Q: What does DD-r2SCAN give for a Cu atom occupying an Y lattice site in cubic yttrium(III) oxide (#206) (Y site with O coordination number 6 and average bond distance 2.28 Å, supercell moment 1 μB for charge -1, 0 μB for charge -2) (remark: it has rearranged away from the named sites; such barriers missed their lab check, and real ones can be far lower)?
A: The classical thermal barrier for electron capture from the 1D configuration-coordinate model, starting charge state -1 is 0.12 eV and the ΔEb for e⁻ capture (Marcus), initial charge state -1 is 0.07 eV.

Q: What does DD-r2SCAN give for Mg on In's site in bixbyite In2O3 (Ia-3) (on the In site with 6 O neighbours at a mean 2.19 Å, net spin 1 μB at charge 0 and 0 μB at charge -1, in a metastable form at charge -1) (remark: the same atoms are lower as another defect; the host also self-traps holes; from an extrapolated curve; such barriers missed their lab check, and real ones can be far lower)?
A: The hole capture barrier Eb (classical, CCD, initial charge state q = -1) is 0.03 eV and the nonradiative hole capture barrier in the Marcus approximation, charge state -1 before capture is 0.00 eV.

Q: What does HISS give for a Mo atom occupying an Al lattice site in alpha-aluminium oxide (net magnetization 1 μB (q = -2), 0 μB (q = -3)) (remark: such barriers missed their lab check, and real ones can be far lower)?
A: The classical thermal barrier for electron capture from the 1D configuration-coordinate model, starting charge state -2 is 0.04 eV and the ΔEb for e⁻ capture (Marcus), initial charge state -2 is 0.04 eV.

Q: What does DFT-HSE06 give for a Si atom occupying a La lattice site in A-type lanthanum(III) oxide (M_tot = 1 μ_B at q = 0, M_tot = 0 μ_B at q = -1, metastable state at q = 0) (remark: one charge is never the lowest (negative U); the host also self-traps holes; from an extrapolated curve; such barriers missed their lab check, and real ones can be far lower)?
A: The hole capture barrier Eb (classical, CCD, initial charge state q = -1) is 1.06 eV.

Q: What does DFT-r2SCAN give for an Y atom occupying an Al lattice site in wurtzite aluminium nitride (net magnetization 1 μB (q = +1), 0 μB (q = 0)) (remark: one charge would lose its carrier to a band; such barriers missed their lab check, and real ones can be far lower)?
A: The hole capture barrier Eb (classical, CCD, initial charge state q = 0) is 0.27 eV.

Task: estimate the DFT-HSE06 result for a Pt atom occupying a Zr lattice site in monoclinic zirconium oxide (#14) (net magnetization 0 μB (q = 0), 1 μB (q = -1)) (remark: one charge is never the lowest (negative U); the host also self-traps holes; such barriers missed their lab check, and real ones can be far lower).
Answer: hole capture barrier Eb (classical, CCD, initial charge state q = -1) 0.67 eV and nonradiative hole capture barrier in the Marcus approximation, charge state -1 before capture 0.62 eV

Task: estimate the HISS result for Os on Ga's site in β-Ga2O3 (C2/m) (on the Ga site with 6 O neighbours at a mean 2.00 Å, net spin 2 μB at charge +1 and 1 μB at charge 0) (remark: such barriers missed their lab check, and real ones can be far lower).
Answer: classical thermal barrier for electron capture from the 1D configuration-coordinate model, starting charge state +1 0.09 eV and ΔEb for e⁻ capture (Marcus), initial charge state +1 0.09 eV

Task: estimate the DD-r2SCAN result for H in an interstitial position complexed with a N atom occupying an As lattice site in cubic gallium monoarsenide (M_tot = 1 μ_B at q = 0, M_tot = 0 μ_B at q = -1, metastable state at q = 0) (remark: one vibration describes it poorly; such barriers missed their lab check, and real ones can be far lower).
Answer: classical thermal barrier for electron capture from the 1D configuration-coordinate model, starting charge state 0 0.16 eV